Computed values

Task: estimate the MACE-MPA-0+D3(BJ) (machine-learned potential) result for ordered CsBr₀.₅Cl₀.₅ (P4/mmm).
Answer: E_mix (ref. CsBr and CsCl, both Pm3̄m) 7.739 meV atom⁻¹